DFT results

Within DFT-PBEsol, K₃MoO₃F₃ (R3) is found to have a bulk modulus K of 34 GPa.

Cd₃Zn₂TeSe₄ (Cm) was studied in DFT-PBEsol, where its bulk modulus K equals 53 GPa.

Within DFT-PBEsol, Ba₃AuAg₃ (C2/m) is found to have a bulk modulus K of 30 GPa.

Within MACE-MPA-0 (machine-learned potential), BaLaGe₂ (Cmcm) is found to have a bulk modulus K of 35 GPa.

Within DFT-PBEsol, Mn₄Co₃Ni (P4/mmm) is found to have a bulk modulus K of 204 GPa.

KNa₂YBr₅Cl (P1) was studied in PET-MAD-S 1.6 (machine-learned potential), where its bulk modulus K equals 17 GPa.

HfZrNb2Sn2 (Fmm2) was studied in PET-OMat-S (machine-learned potential), where its bulk modulus K equals 123 GPa.

Within PET-MAD-S 1.6 (machine-learned potential), SrLa₄Ag₅ (P4/mmm) is found to have a bulk modulus K of 46 GPa.

Nb₂NiAs (P2₁/m) was studied in SevenNet-0 (machine-learned potential), where its bulk modulus K equals 182 GPa.

Y2Ni8InSnAl4 (C2/m) was studied in PET-OMat-S (machine-learned potential), where its bulk modulus K equals 90 GPa.

Ag4Hg2SeSI4 (Cm) was studied in DFT-r2SCAN, where its bulk modulus K equals 25 GPa.

Within DFT-PBEsol, TiTa2C2 (C2/c) is found to have a bulk modulus K of 234 GPa.

Within SevenNet-l3i5 (machine-learned potential), MoCoRhCu (I-4m2) is found to have a bulk modulus K of 218 GPa.

Within DFT-r2SCAN, BaCd (Pmma) is found to have a bulk modulus K of 22 GPa.

Within PET-OMat-S (machine-learned potential), Mn₇As₄ (P6̄m2) is found to have a bulk modulus K of 107 GPa.

Within DFT-PBEsol, Ba₂Ca₂SbBiS (I4mm) is found to have a bulk modulus K of 37 GPa.

Within DFT-PBEsol, TaMo₂N₃ (P3̄1m) is found to have a bulk modulus K of 369 GPa.

Ti₄GaGeN₂ (P6̄m2) was studied in PET-OMAD-S (machine-learned potential), where its bulk modulus K equals 156 GPa.

LaY₆LuSi₈ (Cm) was studied in DFT-r2SCAN, where its bulk modulus K equals 87 GPa.

Within rVV10, Ni₅AsTe₂ (I4/mmm) is found to have a bulk modulus K of 45 GPa.

Ba5ZnIn2 (Pbam) was studied in DFT-PBEsol, where its bulk modulus K equals 19 GPa.

Within DFT-PBEsol, BaNiSn₂ (R3̄m) is found to have a bulk modulus K of 57 GPa.

zinc-blende indium phosphide (F4̄3m) was studied in DFT (LDA), where its bulk modulus K equals 71 GPa. In the lab, it shows a bulk modulus of 71 GPa (cubic).

Within DFT-PBEsol, Ir₈Pd (I4/mmm) is found to have a bulk modulus K of 364 GPa.

Within DFT-r2SCAN, Pt₂Fe₂NiSi₂ (Cm) is found to have a bulk modulus K of 195 GPa.

PdTl₂Br₂Cl₄ (I4/mmm) was studied in PET-MAD-S 1.6 (machine-learned potential), where its bulk modulus K equals 18 GPa.

Within PET-OMat-S (machine-learned potential), PdNi₂Sn₄ (C2/m) is found to have a bulk modulus K of 93 GPa.

Within DFT-r2SCAN, CaZrV2O8 (I-4m2) is found to have a bulk modulus K of 149 GPa.

Within MEAM (force field), MnFe₃Ni₆ (P2₁/m) is found to have a bulk modulus K of 176 GPa.

Within DFT-PBEsol, Co₃Ag₂Cu₂ (I4mm) is found to have a bulk modulus K of 166 GPa.

Within DFT-PBEsol, Au₃GeSb (P1̄) is found to have a bulk modulus K of 89 GPa.

Mg2Pd3Pb (C2/m) was studied in DFT-PBEsol, where its bulk modulus K equals 110 GPa.